## Zr$_4$GaC$_3$ (space group P6$_3$/mmc)
r²SCAN results
small-sphere absorption in water over the 400–700 nm range: 16 μm²/μm³
small-sphere absorption in water over the 700–1350 nm range: 5.4 μm²/μm³

## Zr$_3$Ni$_2$Zn$_3$ (space group P$\bar{6}$2m)
r²SCAN results
absolute value of eQV_zz/h at the nickel nucleus: 21.4 MHz
highest NQR transition frequency for Ni: 10.7 MHz
V$_{zz}$(Zn): -4.37 ×10²¹ V/m²
EFG asymmetry parameter η at the Zn site: 0.80
absolute value of eQV_zz/h at the zinc nucleus: 12.9 MHz
highest NQR transition frequency for Zn: 3.52 MHz